Computed values

At the r2SCAN level, the (230) face of ZnMg3Se4 [No. 31] shows a surface energy per unit area of 0.46 J m⁻².